DFT results

1. RbNaGe2H6 [Pm], with the lattice vectors of KNaGe2H6: r²SCAN avg. NN distance r_NN 1.811 angstrom, mean distance between the rubidium site and the 9 closest atoms 2.875 angstrom